Calculated properties

Within HSE06, a (110)-oriented film of AlGaCo$_{2}$ (ca. 8 Å thick, outermost aluminum exchanged for manganese) is found to have a calculated band gap of 0.00 eV.
Within PBEsol+SOC, PuB$_{2}$C (space group No. 166) is found to have a density of states within about 0.4 eV of the Fermi level of 1.098 states/eV per atom, a largest spin moment on one atom of 4.089 μB and a largest orbital moment on one atom, in size of 2.380 μB.
Within r2SCAN, Al$_{4}$AgCu$_{3}$Pt$_{2}$Rh$_{2}$Ti$_{4}$ (space group No. 121) is found to have a calculated band gap of 0.00 eV.
The (11$\bar{2}$0) facet of Zn$_{2}$CdSe$_{2}$Te (space group No. 156) (6.3 Å slab) was studied in r2SCAN, where its surface energy equals 0.35 J/m².
Chromium-site titanium in Cr$_{4}$MnMgSe$_{8}$ (space group No. 119) (substituted fraction x = 1/8) was studied in HSE06 (remark: doubtful), where its calculated widest gap near the Fermi level equals 1.259 eV.
Within PET-OMAD-S (machine-learned potential), Ag$_{3}$Cu$_{2}$Rh$_{4}$ (space group No. 71) is found to have a volume of 14.1 Å³ per atom.
The (110) facet of CuFe$_{2}$Hf$_{3}$ (space group No. 123) (6.6 Å slab) was studied in r²SCAN+rVV10, where its work function equals 4.30 eV.
Calcium-site hafnium in Pt$_{9}$YCa$_{2}$ (space group No. 12) (substituted fraction x = 1/6) was studied in PBEsol, where its substitution energy equals 0.47 eV.